formula; method; near-Fermi-level density of states (DOS, window half-width ≈ 0.2 eV) [states/eV per atom]
α-ThSi2-type strontium disilicide; r²SCAN; 0.284